Calculations on Na2Ag2F9 (space group No. 8) with r²SCAN yield an average volume per atom of 12.8 Å3/atom. Calculations on Ba2CoNbO6 (space group No. 225) with r²SCAN yield a ΔH_f of -2.70 eV/atom. With r²SCAN, we obtain for CsLuCdTe3 (space group No. 63) an exothermicity of the O2 uptake reaction of 7.70 eV per molecule and a relative mass taken up as O2 in the first step of 2.0 %. With r²SCAN, we obtain for CsLiAs2O6 (space group No. 1) a calculated lowest direct bandgap of 4.23 eV. Calculations on CoZrBr6 (space group P21) with r2SCAN+U (remark: the magnetic order is undecided) yield a maximum local magnetic moment of 2.60 μ_B, a magnetisation μ_0M of 0.00 T and an E(lowest non-FM order) − E(FM) of 0.0 meV per magnetic atom. With HSE, we obtain for elpasolite Rb2KScF6 a calculated band gap E_g of 8.68 eV. With r²SCAN, we obtain for NiSiS (space group Pca21) a ΔH_f of -0.47 eV/atom. Calculations on UNb2B4 (space group No. 71) with GGA-PBEsol yield an average volume per atom of 11.4 Å3/atom. Calculations on Mn2O(PO4) (space group No. 15) with r2SCAN+U+rVV10 yield a calculated lowest direct bandgap of 0.89 eV. Calculations on TlVBr3 (space group No. 194) with r2SCAN+U+rVV10 yield an average volume per atom of 28.4 Å3/atom. Calculations on LaScN2 (space group No. 194) with HSE yield a calculated band gap E_g of 1.05 eV. Calculations on Na2SiSe3 (space group No. 9) with r²SCAN yield a magnetization M of 0.00 μ_B/atom. Calculations on Au2MnIn (space group No. 225) with r²SCAN yield an average volume per atom of 18.0 Å3/atom. With r2SCAN+rVV10, we obtain for CsVSe2 (space group No. 2) a maximum local magnetic moment of 1.50 μ_B, a magnetisation μ_0M of 0.00 T and an E(lowest non-FM order) − E(FM) of -34 meV per magnetic atom. Calculations on K5Na3S4 (space group P-42m) with HSEsol yield a calculated lowest direct bandgap of 3.44 eV, a density ρ of 2.03 g/cm³ and an E_compound − E_competing phases of 39 meV atom⁻¹. Calculations on Sr2MnCrO6 (space group P-1) with r²SCAN yield an average volume per atom of 11.6 Å3/atom. With r2SCAN+U, we obtain for NiTiWO6 (space group No. 149) a density ρ of 6.63 g/cm³ and an E_compound − E_competing phases of 91 meV atom⁻¹. With PBEsol+DMFT at 600 K, we obtain for Mn2SiO4 (space group No. 122) (double counting: following, kelvin: 600) a smaller of the magnetic-ion shares of the valence and conduction band edge states in DMFT, taken as 0 when no gap exists or a wide band sets it of 0.0 % and a DMFT average long-lived local moment per Mn atom of 4.8 μ_B. With r²SCAN, we obtain for CaRu2Ge2 (space group No. 139) a bulk modulus K of 113 GPa. Calculations on Ba3Si8 (space group R32) with r²SCAN yield a density ρ of 3.61 g/cm³, an E_compound − E_competing phases of 196 meV atom⁻¹, a cohesive energy per atom of 4.13 eV/atom and a DOS at the Fermi level of 0.56 per eV per atom. Calculations on CoAlO3 (space group No. 155) with r2SCAN+U yield a modulus of rigidity of 169 GPa and an elastic modulus (E) of 418 GPa. With r2SCAN+rVV10, we obtain for Ca3La2Te6 (space group R-3m) a magnetization M of 0.00 μ_B/atom. Calculations on Rb4Li2La3H11 (space group No. 107) with GGA-PBE yield an average volume per atom of 20.9 Å3/atom. With r2SCAN0, we obtain for K2BeF4 (space group Pnma) a ΔH_f of -3.39 eV/atom.